Compound; Symmetry; Case; Method; Remark; Mean defect-induced phonon scattering rate at 0.5 THz [ns⁻¹]; Mean defect-induced phonon scattering rate at 1 THz [ns⁻¹]; Mean defect-induced phonon scattering rate at 1.5 THz [ns⁻¹]; Mean defect-induced phonon scattering rate at 2 THz [ns⁻¹]; Mean defect-induced phonon scattering rate at 3 THz [ns⁻¹]; Mean defect-induced phonon scattering rate at 4 THz [ns⁻¹]
zinc-blende GaAs; F-43m; Cr on Ga's site, charge -1, 4 unpaired electrons, no free-carrier scattering, 1e20 defects/cm³; r²SCAN + T-matrix and Boltzmann transport; "this method missed its lab check on dopants that give free carriers; the defect's scattering is probably a little low; leaves out scattering by the defect's spin or reorientation; rough, as its electronic state depends on the k-points; sensitive to a small gap between the defect's levels"; 2.2; 280; 130; 79; 51; 8.3